DFT results

Al2N (space group R-3m) / r²SCAN+D3(BJ) / formation enthalpy -0.7 eV atom⁻¹
MgZn2F6 (space group P-31m) / SevenNet-l3i5+D3(BJ) (machine-learned potential) / formation enthalpy -2.7 eV atom⁻¹
In2Al3P2Sb3 (space group R3m) / r²SCAN+D4 / formation enthalpy -0.3 eV atom⁻¹
V2NbFe (space group P4/mmm, no. 123) / MACE-MPA-0 (machine-learned potential) / formation enthalpy 0.0 eV atom⁻¹
LaCu2InO4 (space group P-3m1, no. 164) / DFT (LDA) / formation enthalpy -1.8 eV atom⁻¹
Rb2ZnGeSe4 (space group I-42m, no. 121) / DFT (LDA) / formation enthalpy -0.8 eV atom⁻¹
Nb3RuCN2 (space group Imm2) / DFT (r2SCAN) / formation enthalpy -0.7 eV atom⁻¹
ZrAuZn2 (space group Fm-3m, no. 225) / MACE-MPA-0 (machine-learned potential) / formation enthalpy -0.3 eV atom⁻¹
ZrRu2Si2 (space group I4/mmm) / DFT (PBEsol) / formation enthalpy -0.8 eV atom⁻¹
Sc3Al3N2O6 (space group C2/m, no. 12) / MACE-MPA-0 (machine-learned potential) / formation enthalpy -2.8 eV atom⁻¹
LaPt2Al (space group R-3m, no. 166) / PET-OMat-S (machine-learned potential) / formation enthalpy -1.1 eV atom⁻¹
BaVSbO6 (space group P312, no. 149) / MS1 / formation enthalpy -2.3 eV atom⁻¹
Mo3Bi (space group Pm-3n) / r²SCAN+rVV10 / formation enthalpy 0.5 eV atom⁻¹
La3InCu4O8 (space group R-3m) / DFT (PBEsol) / formation enthalpy -2.0 eV atom⁻¹
Ta2NbW5 (space group P-4m2, no. 115) / BEEF-vdW / formation enthalpy -0.1 eV atom⁻¹
sulvanite-type copper vanadium telluride / DFT (r2SCAN) / formation enthalpy -0.3 eV atom⁻¹